Task: estimate the r2SCAN+SOC result for indium bismuthide (InBi) (No. 187).
Answer: ΔEf 0.1 eV per atom

Task: estimate the MACE-MPA-0+D3(BJ) (machine-learned potential) result for the strontium palladium oxide Sr2PdO4 (No. 55).
Answer: ΔEf -2.0 eV per atom

Q: What does PET-OMat-S+D3(BJ) (machine-learned potential) give for Mg4MnSTe4 (I-4)?
A: The ΔEf is -0.8 eV per atom.

Q: What does PET-OMat-S (machine-learned potential) give for Ta7Mo (R-3m)?
A: The ΔEf is 0.0 eV per atom.

Q: What does HSE give for Sr4Zn2Sb3P (Cm)?
A: The ΔEf is -1.0 eV per atom.

Task: estimate the SevenNet-0 (machine-learned potential) result for BaSrMgGa2As4 (No. 8).
Answer: ΔEf -0.8 eV per atom

Q: What does r²SCAN give for the cesium sulfide CsS3 (No. 2)?
A: The ΔEf is -0.7 eV per atom.

Task: estimate the PBEsol+D3(BJ) result for Cd5Se2Te3 (No. 44) (remark: doubtful: it includes the strain energy of another functional's geometry).
Answer: ΔEf -0.3 eV per atom

Task: estimate the MS-B86bl result for the potassium lanthanum rhenium nitride K2LaReN4 (No. 82) (remark: doubtful: it includes the strain energy of another functional's geometry).
Answer: ΔEf -0.5 eV per atom

Q: What does PET-OMat-S (machine-learned potential) give for the Ca-Mg-Bi compound CaMgBi (No. 139)?
A: The ΔEf is -0.6 eV per atom.

Task: estimate the SCAN+rVV10 result for the Ag-Cu compound Ag3Cu4 (No. 146) (remark: doubtful: it includes the strain energy of another functional's geometry).
Answer: ΔEf 0.1 eV per atom

Task: estimate the LDA result for the Au-In compound Au4In (No. 87) (remark: doubtful: it includes the strain energy of another functional's geometry).
Answer: ΔEf -0.1 eV per atom

Q: What does N12 give for Co6Ga5Al (Cmmm) (remark: doubtful: it includes the strain energy of another functional's geometry)?
A: The ΔEf is -0.5 eV per atom.

Q: What does optPBE-vdW give for the Co-Ag-Cu compound Co2Ag2Cu (No. 12) (remark: doubtful: it includes the strain energy of another functional's geometry)?
A: The ΔEf is 0.3 eV per atom.

Q: What does MS-B86bl give for Hf6CN (No. 163) (remark: doubtful: it includes the strain energy of another functional's geometry)?
A: The ΔEf is -0.7 eV per atom.

Task: estimate the LAK result for the silver indium aluminum telluride AgIn4AlTe8 (No. 111).
Answer: ΔEf -0.5 eV per atom